Computed values

Formula, Space group, Case, Functional, Remark, Result
amorphous phase of In-Ga-Zn-O with 1:3:2 cation stoichiometry, -, "O atom (bonded to 1 In and 2 Ga; 3.23 Å from the defect) at an O vacancy holding two H (charge +2; as one H on metal and a hydroxyl; the missing O was bonded to 2 Ga and 1 Zn; nearest metals Ga at 1.7 Å, Zn at 1.9 Å, Ga at 2.5 Å, Ga at 3.1 Å and In at 3.5 Å)", HSE06 on r2SCAN geometries, such values missed their lab check; a learned potential made the glass, ¹⁷O quadrupolar coupling constant C_Q 4.81 MHz
tetragonal TiPbO3, "P4mm, #99", Co incorporated on the Ti sublattice, DD-RSH-CAM, a charge may not be stable; less sure for a partly filled d or f shell; this method missed its lab check, transition level ε(-/2-) measured from the VBM 1.36 eV; transition level ε(-/2-) measured down from the CBM 2.52 eV
random wurtzite Ga0.25In0.75N alloy, -, -, r²SCAN, -, average Bader atomic charge of In 1.56 e; average Bader atomic charge of Ga 1.65 e; average Bader atomic charge of N -1.58 e
amorphous phase of In-Ga-Zn-O with 2:1:1 cation stoichiometry, -, "Zn atom (neighbours O at 1.92, 1.96, 1.99 and 2.20 Å; H at 1.69 Å; nearest metal Zn at 2.73 Å; 1.69 Å from the defect) at interstitial H (charge -1; as H on metal; nearest metals Zn at 1.7 Å, In at 1.9 Å, In at 2.6 Å, Zn at 2.7 Å and In at 3.0 Å)", HSE06 ΔSCF on r2SCAN geometries, "not checked against measurements; a learned potential made the glass; usually not the lowest form at this charge; without the cell's charged background, about 0.2 eV higher per unit of positive charge", ΔEB(Zn 2p) with respect to the pristine-film Zn average -0.22 eV
fluorinated anatase TiO2(101) at 10.3 F/nm², -, "ligand transfer F* + Si(CH3)4 → CH3* + SiF(CH3)3, which hands CH3 to a top Ti atom (originally bonded to 4 O and 2 F), 1.16 nm² cell", RPBE//r2SCAN+rVV10, r2SCAN+rVV10 missed its lab check on barriers, "activation barrier relative to the adsorbed state 2.55 eV; saddle-point energy relative to the separated reactants 2.78 eV; reverse activation barrier relative to the adsorbed products 2.07 eV; Ea,overall (largest rise from any state to a later one, incl. desorption) 2.78 eV"
orthorhombic NiSi, "Pnma, #62", "Pt_i diffusion, axes b < a < c", r²SCAN, -, Bader charge on Pt at the saddle point -1.62 e; Pt magnetic moment at the saddle point 0.0 Bohr magnetons; defect relaxation volume in the saddle-point configuration 24.1 Å3; closest Pt-Si contact in the saddle-point configuration 2.21 Å; closest Pt-Ni contact in the saddle-point configuration 2.53 Å
gaseous WO2(NMe2), -, name: (dimethylamido)dioxotungsten, PBE0-D3(BJ)//ωB97X-D3(BJ), not checked against measurements, VIE 8.73 eV; AIE 8.09 eV; vertical electron affinity 1.48 eV; EA_adiab 1.62 eV; vertical detachment energy of the anion 1.71 eV
interstitial O at the metastable form of the coincidence interface of RuAl(110) with O-terminated α-quartz SiO2(0001), -, "one solute atom per 1.26 nm², matched at 10:6 surface cells, rotated by 0°, SiO2 strained by 1.1% and -1%", RPBE, "the same calculation in r2SCAN missed its lab check; an idealized interface, with no sites tried inside the SiO2; the partner has distorted; the clean interface may be only metastable; the host has moments that may be an artifact; the interface was relaxed in a higher electronic state; the conductor would break within itself first; the fracture surfaces are metastable; the bare oxygen-rich face may have a lower form", "Rice-Wang strengthening energy per solute atom (positive = strengthening, negative = embrittling), solute remaining on the RuAl surface -1.10 eV"
PhMe adsorbed on Mo(110), -, -, rev-vdW-DF2, this method missed its lab check, "adsorption energy, with more negative values meaning stronger binding -2.58 eV; formation energy relative to CH4(g) and H2(g) 4.30 eV"
"Pca2₁ Hf0.5Zr0.5O2 with 12.5% Gd on cation sites, compensated by vacancies on 3.12% of O sites", -, "stress-free, one quasi-random Hf14Zr14Gd4O62 cell", r²SCAN, not checked against measurements, BH 199 GPa; shear modulus (Voigt–Reuss–Hill average) 87 GPa
aqueous C3H8NO2S⁺, -, "singlet, protonated at amine N, carboxyl O and thiol S; ligand, in any protonation state: L-cysteinate", ωB97M-V/SMD//B3LYP-D4 with 12 explicit outer waters, -, mean total outer-water charge ⟨Q_IAO⟩ 0.22 e
interstitial N at the coincidence interface of Al3Sc(111) with Ti(0001), -, "one solute atom per 0.87 nm², matched at 1:4 surface cells, rotated by 0°, Ti strained by -1.6% and -1.6%", PBEsol, "the same calculation in r2SCAN missed its lab check; an idealized interface, with no sites tried inside the Ti; a lower, rearranged form isn't counted; the conductor would break within itself first", "Rice-Wang strengthening energy per solute atom (positive = strengthening, negative = embrittling), solute remaining on the Al3Sc surface 1.19 eV"
amorphous InGaZnO4 quenched at 270 K/ps, -, "O atom (bonded to 1 Ga and 2 Zn; to 2 Ga and 2 Zn without the defect; 3.25 Å from the defect) at an O vacancy (charge 0; the missing O was bonded to 1 In, 1 Ga and 1 Zn; nearest metals Zn at 1.3 Å, Ga at 2.0 Å, In at 2.4 Å, Ga at 3.2 Å and Ga at 3.5 Å)", LAK on r2SCAN geometries, such values missed their lab check; a learned potential made the glass, ¹⁷O quadrupolar coupling constant C_Q 4.73 MHz
polar Pca2₁ ZrO2 with cation-site fractions of 3.12% Sr and 6.25% Ta, -, "stress-free, one quasi-random Zr29Ta2SrO64 cell", LDA, not checked against measurements, BH 217 GPa; shear modulus (Voigt–Reuss–Hill average) 106 GPa
oxygen vacancy (V_O) in amorphous indium gallium oxide with In:Ga = 2:1, -, "mean over 3 sites with 3 In + 1 Ga around the O site, Fermi level at the conduction band minimum, against ½O2", HSE06, "a learned potential made the glass; not checked against measurements; some of its traps are shallow in r2SCAN, and may ionise in a larger cell", E_f (q = 0) 3.08 eV
an adlayer of chd on Rh(111), -, "1.01 nm² cell, chd: 1,3-cyclohexadiene", optB88-vdW//rev-vdW-DF2, "not checked against measurements; a forced packing, past saturation", "mean energy of adsorption per adsorbed species at 4.0 nm⁻² (more negative = stronger binding, zero = unbound) -1.02 eV"